Simulation summary

GGA-PBEsol gives the band of the rock of SiH2 bonded to Cl and Ge (one mode per cell) at the reacting site after the step SiH2Cl2(g) → SiH2Cl* + Cl* (at two bonded surface atoms (bare Ge and bare Ge)) on otherwise hydrogen-terminated Si(110) surface (slab model with a cell area of 1.3 nm²) (remark: not checked against measurements; the product may have lower forms) an infrared intensity (per cell, field normal to the surface) of 0.5 km/mol.
ωB97M-V//ωB97X-D3(BJ) predicts that the reaction IrH(CO)3⁺(g) → Ir(CO)3⁺(g) + H(g) (remark: not checked against measurements) has a dissociation energy at 0 K of 2.60 eV.